Calculated properties

ottemannite (Sn2S3) [Pnma] (+0.5% uniaxial strain along [010]) was studied in HSE06 hybrid DFT, where its calculated direct gap Eg,dir equals 1.696 eV, its strain energy Es equals 0.147 meV atom⁻¹ and its uniaxial stress (tension positive) equals 0.359 GPa.
Within PET-MAD-S 1.6 (machine-learned potential), KAgMgSeS [No. 2] is found to have a formation energy of -1.12 eV per atom.
Within DFT-LDA, Hf3NbC4 [No. 221] (fixed Hf3ZrC4 cell) is found to have a calculated E_gap of 0.00 eV.
Ag4Zn2InGa [No. 65] was studied in BEEF-vdW, where its N(E) within ~0.2 eV of EF equals 0.314 states/eV per atom.
W2IrPt [No. 123] was studied in PET-MAD-S 1.6 (machine-learned potential), where its Voigt–Reuss–Hill shear modulus equals 161.5 GPa, its Hill-averaged Young's modulus equals 408.0 GPa, its C11 equals 436.5 GPa, its C12 equals 271.0 GPa, its C13 equals 160.8 GPa and its C33 equals 525.5 GPa.
YTiS [P4/nmm] was studied in HSE06 hybrid DFT, where its C13 equals 40.57 GPa, its C33 equals 170.7 GPa, its C44 equals 54.76 GPa, its max. atomic spin moment ms equals 0.763 Bohr magnetons and its Poisson's ratio (Voigt–Reuss–Hill average) equals 0.232.
HgCd4STe4 [No. 160] (+1.6% equibiaxial strain in (0001)) was studied in Stillinger-Weber (force field), where its lowest zone-centre optic mode frequency (negative when imaginary) equals 28.96 cm^-1.
Within TM, Ga3PAs2 [No. 139] (remark: doubtful: it includes the strain energy of another functional's geometry) is found to have a formation energy of -0.05 eV per atom.
Within DFT (PBEsol), CsCaP [No. 189] is found to have a volume per atom of 31.4 Å³/atom.
Within PET-MAD-S 1.6 (machine-learned potential), WVRu6 [No. 187] is found to have a C44 of 94.31 GPa, a Poisson's ratio (Voigt–Reuss–Hill average) of 0.326, a vL (polycrystal) of 5.464 km/s, a polycrystalline transverse sound velocity of 2.780 km/s and a Debye temperature from elastic constants of 386.9 K.
Within DFT-LDA, Zr2NiSi2 [No. 127] is found to have a N(E) within ~0.2 eV of EF of 0.477 states/eV per atom.
Within PET-OMat-S+D3(BJ) (machine-learned potential), Te4Bi3AsSe2 [Cm] is found to have a K0 of 34 GPa.
Within r2SCAN meta-GGA, Li2HgSiSe2Te2 [Fmm2] is found to have a calculated direct gap Eg,dir of 0.868 eV.
Within HSEsol, SrMg2Y [P4/mmm] is found to have a calculated E_gap of 0.00 eV.
Ta2V3Al [No. 166] was studied in HSE06 hybrid DFT, where its calculated E_gap equals 0.00 eV.
TiMo3 [No. 225] was studied in HSE06 hybrid DFT, where its calculated E_gap equals 0.00 eV.